r²SCAN + T-matrix and Boltzmann transport predicts that lanthanum on the silicon site in 4H-SiC (4H phase, silicon k position, q = -1, 1×10²⁶ defects/m³, orientation-averaged, no scattering by free electrons or holes) (remark: this method missed its lab check on dopants that give free carriers) has a lattice thermal conductivity κL at 300 K in the mass-only approximation for defect scattering of 159 W m-1 K-1.
HSE06 (partly with r²SCAN force constants) + T-matrix and Boltzmann transport gives Se on C's site in C (Fd-3m) (neutral, 1e20 defects/cm³) (remark: the same calculation in r2SCAN missed its lab check; from a small supercell, whose images affect the defect strongly; rough, as an atom is too loosely held to be harmonic; rough, as it relaxed to another structure than r2SCAN's; that move may be an artifact of one k-point; rough, as its distortion may be an artifact of one k-point) a lattice thermal conductivity κL at 300 K in the mass-only approximation for defect scattering of 641 W m-1 K-1 and a κ_lat at 300 K with the defect modeled as a pure force-constant perturbation of 332 W m-1 K-1.